{"compound": "BaSrRh2O6", "space_group": "#156", "system": "ε_biax = +1.2% in the (0001) plane", "method": "PBEsol+DMFT", "largest persistent d-electron local moment in the paramagnet [Bohr magnetons]": 0.307, "maximum equal-time d-shell moment [Bohr magnetons]": 1.383, "effective mass enhancement": 1.214}
{"compound": "PdNi2In", "space_group": "#123", "system": "+2% biaxial strain in (001), no Poisson relaxation", "method": "PBEsol+DMFT", "largest persistent d-electron local moment in the paramagnet [Bohr magnetons]": 0.352, "maximum equal-time d-shell moment [Bohr magnetons]": 1.014, "effective mass enhancement": 2.381}
{"compound": "Ca2Rh3Zn", "space_group": "R-3m", "method": "PBEsol+DMFT", "largest persistent d-electron local moment in the paramagnet [Bohr magnetons]": 0.115, "maximum equal-time d-shell moment [Bohr magnetons]": 1.086, "effective mass enhancement": 1.215}
{"compound": "Fe2PdAl2B2", "space_group": "Cmmm", "system": "-2.4% biaxial strain in the (001) plane, other dimensions held", "method": "PBEsol+DMFT", "largest persistent d-electron local moment in the paramagnet [Bohr magnetons]": 0.632, "maximum equal-time d-shell moment [Bohr magnetons]": 1.742, "effective mass enhancement": 2.002}
{"compound": "Pd4Se", "space_group": "#114", "method": "PBEsol+DMFT", "largest persistent d-electron local moment in the paramagnet [Bohr magnetons]": 0.031, "maximum equal-time d-shell moment [Bohr magnetons]": 0.694, "effective mass enhancement": 1.078}
{"compound": "Co3PtPdNi7", "space_group": "#47", "method": "PBEsol+DMFT", "largest persistent d-electron local moment in the paramagnet [Bohr magnetons]": 1.488, "maximum equal-time d-shell moment [Bohr magnetons]": 1.833}
{"compound": "HfTiSe2Te2", "space_group": "#156", "method": "PBEsol+DMFT", "largest persistent d-electron local moment in the paramagnet [Bohr magnetons]": 0.102, "maximum equal-time d-shell moment [Bohr magnetons]": 1.500, "effective mass enhancement": 1.104}
{"compound": "WFeIr2", "space_group": "P4/mmm", "method": "PBEsol+DMFT", "largest persistent d-electron local moment in the paramagnet [Bohr magnetons]": 0.339, "maximum equal-time d-shell moment [Bohr magnetons]": 1.813, "effective mass enhancement": 1.291}
{"compound": "NiSi (nickel monosilicide)", "space_group": "#59", "method": "PBEsol+DMFT", "largest persistent d-electron local moment in the paramagnet [Bohr magnetons]": 0.007, "maximum equal-time d-shell moment [Bohr magnetons]": 0.968, "effective mass enhancement": 1.113}
{"compound": "V2CrC6", "space_group": "#191", "system": "constrained to the V2CrB6 lattice", "method": "PBEsol+DMFT", "largest persistent d-electron local moment in the paramagnet [Bohr magnetons]": 0.652, "maximum equal-time d-shell moment [Bohr magnetons]": 1.919, "effective mass enhancement": 1.478}
{"compound": "Y3CuO6", "space_group": "#2", "method": "PBEsol+DMFT", "largest persistent d-electron local moment in the paramagnet [Bohr magnetons]": 0.000, "maximum equal-time d-shell moment [Bohr magnetons]": 0.815}
{"compound": "RuRhNiAg", "space_group": "Cmm2", "method": "PBEsol+DMFT", "largest persistent d-electron local moment in the paramagnet [Bohr magnetons]": 0.366, "maximum equal-time d-shell moment [Bohr magnetons]": 1.611, "effective mass enhancement": 1.561}